Crystal & Case & Functional & Remark & Result \\
\hline
perovskite modification of KNbO3 & (001) film at +3% biaxial strain, space group Amm2, pseudocubic axes a ≤ b, single domain at 0 K and fixed strain & DFT (LDA) & the same calculation in r2SCAN+rVV10 missed its lab check; the cell is polar, so this may be a frozen ferroelectric's response & mean zero-frequency dielectric permittivity ε(0) 30.2; out-of-plane ε(0) 49.9; zero-frequency relative permittivity along a 20.4; static dielectric tensor component ε_bb 20.4; zero-frequency relative permittivity for E ∥ c 49.9 \\
tetragonal (P42/nmc) HfO2 with Al on 6.25% of the cation sites and compensating vacancies on 1.56% of the O sites & clamped to the polar phase's (111) plane at +1% biaxial strain, in its own lowest orientation, one quasi-random Hf30Al2O63 cell & r²SCAN+rVV10 & this method missed its lab check; the tetragonal cell is distorted, and is tetragonal only on average & mean static relative permittivity at constant strain 31.1; strain-clamped static relative permittivity normal to the film, c axis at about 55° to the normal 28.9; lowest eigenvalue of the clamped static dielectric tensor 20.1; intermediate principal low-frequency dielectric constant at constant strain, ionic plus electronic 33.7; greatest principal value of the static relative permittivity tensor at zero strain change 39.4 \\
vacancy-compensated Mg-doped Pca2₁ Hf0.5Zr0.5O2, Mg on 3.12% of cation sites and vacancies on 1.56% of O sites & (001) film, in-plane biaxial strain +1%, a single quasi-random Zr16Hf15MgO63 configuration & DFT-r2SCAN & not checked against measurements & mean static relative permittivity at constant strain 24.7; film k value (static, out-of-plane, fixed strain) 26.1; mean electronic dielectric constant 4.79; static dielectric constant along the long a axis at fixed strain 20.8; ε_22^S (static) 27.0; low-frequency dielectric constant along [001], the polar axis, at constant strain 26.1 \\
titanium-doped Hf0.5Zr0.5O2 in the polar Pca2_1 phase, Ti on 12.5% of cation sites & stress-free, Hf14Zr14Ti4O64 SQS supercell, one configuration & DFT (LDA) & - & mean static relative permittivity at constant strain 26.3; static dielectric constant along the long a axis at fixed strain 23.1; ε_22^S (static) 29.2; low-frequency dielectric constant along [001], the polar axis, at constant strain 26.7 \\
Al,F-codoped t-HfO2 (P42/nmc) with 12.5% Al on the cation sublattice and 6.25% F on the anion sublattice & stress-free, Hf28Al4O60F4 SQS supercell, one configuration & DFT-r2SCAN & the same calculation in r2SCAN+rVV10 missed its lab check; the tetragonal cell is distorted, and is tetragonal only on average; the cell is held, and may deform if free; functionals disagree widely & mean static relative permittivity at constant strain 29.7; lowest eigenvalue of the clamped static dielectric tensor 17.9; intermediate principal low-frequency dielectric constant at constant strain, ionic plus electronic 33.1; greatest principal value of the static relative permittivity tensor at zero strain change 38.1 \\
ZrO2:La (6.25 cat%) in the monoclinic P21/c phase with compensating V_O on 1.56% of sites & polar-phase (001) in-plane lattice, ε_∥ = +1%, this phase in its lowest-energy epitaxial orientation, single quasirandom Zr30La2O63 supercell & DFT-PBEsol & not checked against measurements & mean static relative permittivity at constant strain 22.2; static relative permittivity perpendicular to the film plane, strain held fixed, long axis along the normal and twofold axis lying in the plane 18.4; mean electronic dielectric constant 5.30; lowest eigenvalue of the clamped static dielectric tensor 18.2; intermediate principal low-frequency dielectric constant at constant strain, ionic plus electronic 24.0; greatest principal value of the static relative permittivity tensor at zero strain change 24.5 \\
vacancy-compensated Ca-doped Pca2₁ HfO2, Ca on 3.12% of cation sites and vacancies on 1.56% of O sites & (001) film, in-plane biaxial strain 0%, a single quasi-random Hf31CaO63 configuration & DFT-PBEsol & not checked against measurements & mean static relative permittivity at constant strain 22.2; film k value (static, out-of-plane, fixed strain) 22.7; mean electronic dielectric constant 5.07; static dielectric constant along the long a axis at fixed strain 19.9; ε_22^S (static) 23.9; low-frequency dielectric constant along [001], the polar axis, at constant strain 22.7 \\
polar orthorhombic ZrO2 whose cation sites are 6.25% Y and 3.12% Si, with 1.56% of the O sites vacant to compensate & stress-free, Zr29Y2SiO63 SQS supercell, one configuration & DFT-r2SCAN & - & mean static relative permittivity at constant strain 27.1; static dielectric constant along the long a axis at fixed strain 21.7; ε_22^S (static) 28.0; low-frequency dielectric constant along [001], the polar axis, at constant strain 31.5 \\
ZrO2:Si (6.25 cat%) in the monoclinic P21/c phase & stress-free, Zr30Si2O64 SQS supercell, one configuration & DFT-HSE06 & - & mean static relative permittivity at constant strain 18.4; lowest eigenvalue of the clamped static dielectric tensor 16.0; intermediate principal low-frequency dielectric constant at constant strain, ionic plus electronic 18.8; greatest principal value of the static relative permittivity tensor at zero strain change 20.6 \\
perovskite SrHfO3 & (111) film at -2% biaxial strain, space group P21/c, pseudocubic axes a ≤ b ≤ c, single domain at 0 K and fixed strain & DFT (LDA) & not checked against measurements & mean zero-frequency dielectric permittivity ε(0) 24.8; out-of-plane ε(0) 27.8; zero-frequency relative permittivity along a 25.4; static dielectric tensor component ε_bb 24.6; zero-frequency relative permittivity for E ∥ c 24.6 \\
tetragonal (P42/nmc) Hf0.5Zr0.5O2 with La on 3.12% of the cation sites and Ta on 3.12% of the cation sites & stress-free, one quasi-random Hf15Zr15LaTaO64 cell & DFT-r2SCAN & the same calculation in r2SCAN+rVV10 missed its lab check; the tetragonal cell is distorted, and is tetragonal only on average; functionals disagree widely & mean static relative permittivity at constant strain 35.7; lowest eigenvalue of the clamped static dielectric tensor 18.5; intermediate principal low-frequency dielectric constant at constant strain, ionic plus electronic 37.9; greatest principal value of the static relative permittivity tensor at zero strain change 50.8 \\
monoclinic (P21/c) ZrO2 with La on 6.25% of the cation sites and compensating vacancies on 1.56% of the O sites & stress-free, one quasi-random Zr30La2O63 cell & DFT-HSE06 & - & mean static relative permittivity at constant strain 20.3; lowest eigenvalue of the clamped static dielectric tensor 17.3; intermediate principal low-frequency dielectric constant at constant strain, ionic plus electronic 21.1; greatest principal value of the static relative permittivity tensor at zero strain change 22.6 \\
polar orthorhombic (Pca21) Hf0.5Zr0.5O2 with N on 9.38% of the anion sites and compensating vacancies on 4.69% of the O sites & stress-free, one quasi-random Hf16Zr16O55N6 cell & DFT (LDA) & the polar phase is strongly distorted; a more distorted form of the stress-free polar phase is lower & mean static relative permittivity at constant strain 26.4; static dielectric constant along the long a axis at fixed strain 22.3; ε_22^S (static) 26.1; low-frequency dielectric constant along [001], the polar axis, at constant strain 30.6 \\
SrTiO3 perovskite (2 Nb_Ti + 1 Sr vacancy per 8 f.u.) & most favorable arrangement found, cell and ions relaxed, space group P2, pseudo-cubic axes with a ≤ b ≤ c, monodomain fixed-strain response at 0 K & DFT (LDA) & the same calculation in r2SCAN+rVV10 missed its lab check; the cell is polar, so this may be a frozen ferroelectric's response; omits the quantum motion that keeps real SrTiO3 non-polar & mean zero-frequency dielectric permittivity ε(0) 167; zero-frequency relative permittivity along a 204; static dielectric tensor component ε_bb 228; zero-frequency relative permittivity for E ∥ c 70.8 \\
vacancy-compensated Zn-doped Pca2₁ ZrO2, Zn on 3.12% of cation sites and vacancies on 1.56% of O sites & (111) film, in-plane biaxial strain 0%, a single quasi-random Zr31ZnO63 configuration & DFT-PBEsol & not checked against measurements & mean static relative permittivity at constant strain 26.5; film k value (static, out-of-plane, fixed strain) 26.7; mean electronic dielectric constant 5.46; static dielectric constant along the long a axis at fixed strain 22.4; ε_22^S (static) 28.5; low-frequency dielectric constant along [001], the polar axis, at constant strain 28.5 \\
monoclinic (P21/c) Hf0.5Zr0.5O2 with Y on 6.25% of the cation sites, Ti on 3.12% of the cation sites and compensating vacancies on 1.56% of the O sites & stress-free, one quasi-random Zr15Hf14Y2TiO63 cell & r²SCAN+rVV10 & - & mean static relative permittivity at constant strain 18.6; lowest eigenvalue of the clamped static dielectric tensor 15.8; intermediate principal low-frequency dielectric constant at constant strain, ionic plus electronic 19.1; greatest principal value of the static relative permittivity tensor at zero strain change 20.7 \\